DFT results

- individual Mg atom on the (100) surface of Al: transition-state theory on PBEsol with r²SCAN+rVV10's prefactor (remark: the same calculation in r2SCAN+rVV10 missed its lab check on barriers) rate per path of hopping in the easiest direction (25 °C) 240000 s⁻¹, rate per path of hopping in the easiest direction (100 °C) 7.7e+06 s⁻¹, rate per path of hopping in the easiest direction (250 °C) 4.1e+08 s⁻¹, rate per path of hopping in the easiest direction (400 °C) 3.7e+09 s⁻¹
- a single Co adatom on Cu(111) with a quarter monolayer of O: transition-state theory on r²SCAN+rVV10 (remark: not checked against measurements; the adatom is metastable, as it's lower once it enters or rearranges the surface; a lower route may have been missed; the added element's arrangement is assumed) rate per path of hopping in the easiest direction (25 °C) 0.22 s⁻¹, rate per path of hopping in the easiest direction (100 °C) 110 s⁻¹, rate per path of hopping in the easiest direction (250 °C) 120000 s⁻¹, rate per path of hopping in the easiest direction (400 °C) 6.1e+06 s⁻¹
- single Ru atom adsorbed on Au(111) at a biaxial strain of −3%: transition-state theory on RPBE with r²SCAN+rVV10's prefactor (remark: not checked against measurements) rate per path of hopping in the easiest direction (25 °C) 2.2e+10 s⁻¹, rate per path of hopping in the easiest direction (100 °C) 6e+10 s⁻¹
- one Al adatom on 4H-polytype SiC(0001) with every top Si capped by one H: transition-state theory on HSE06//r²SCAN+rVV10 (remark: the same calculation in r2SCAN+rVV10 missed its lab check on barriers; the prefactor is assumed, and may be tenfold off; only a scale, as the barrier is under 3 kT) rate per path of hopping in the easiest direction (25 °C) 4.4e+12 s⁻¹, rate per path of hopping in the easiest direction (100 °C) 5.9e+12 s⁻¹, rate per path of hopping in the easiest direction (250 °C) 8.9e+12 s⁻¹, rate per path of hopping in the easiest direction (400 °C) 1.2e+13 s⁻¹
- individual Zr atom on the (100) surface of Ag: transition-state theory on RPBE with r²SCAN+rVV10's prefactor (remark: the same calculation in r2SCAN+rVV10 missed its lab check on barriers) rate per path of hopping in the easiest direction (25 °C) 410 s⁻¹, rate per path of hopping in the easiest direction (100 °C) 40000 s⁻¹, rate per path of hopping in the easiest direction (250 °C) 7.3e+06 s⁻¹, rate per path of hopping in the easiest direction (400 °C) 1.3e+08 s⁻¹
- a single W adatom on Ti(0001) under 3% of biaxial compression: transition-state theory on RPBE (remark: not checked against measurements; functionals disagree on its spin; the clean slab's structure differs between functionals; the prefactor is assumed, and may be tenfold off) rate per path of hopping in the easiest direction (25 °C) 9e+09 s⁻¹, rate per path of hopping in the easiest direction (100 °C) 4.2e+10 s⁻¹, rate per path of hopping in the easiest direction (250 °C) 2.6e+11 s⁻¹
- individual N atom on the (100) surface of W: transition-state theory on PBEsol with r²SCAN+rVV10's prefactor (remark: the same calculation in r2SCAN+rVV10 missed its lab check on barriers; probably depends on the cell's size) rate per path of hopping in the easiest direction (25 °C) 0.0081 s⁻¹, rate per path of hopping in the easiest direction (100 °C) 7.9 s⁻¹, rate per path of hopping in the easiest direction (250 °C) 20000 s⁻¹, rate per path of hopping in the easiest direction (400 °C) 1.5e+06 s⁻¹
- Ta/Ru(0001) (single adatom, 1.5% biaxial tensile strain): transition-state theory on PBEsol with r²SCAN+rVV10's prefactor (remark: not checked against measurements) rate per path of hopping in the easiest direction (25 °C) 2700 s⁻¹, rate per path of hopping in the easiest direction (100 °C) 160000 s⁻¹, rate per path of hopping in the easiest direction (250 °C) 1.8e+07 s⁻¹, rate per path of hopping in the easiest direction (400 °C) 2.4e+08 s⁻¹